Simulation summary

AMSET (on r2SCAN's bands) predicts that Cs2Rb2PdTe2Cl2 [Cmmm] (wavelength: 450, thickness: 1000, diameter: 30, bias: 2, gap: HSE06, bands: semilocal) has a μ<sub>n</sub> (photodiode) of 9.8 cm²/Vs and a μ<sub>h</sub> (photodiode) of 6.2 cm²/Vs.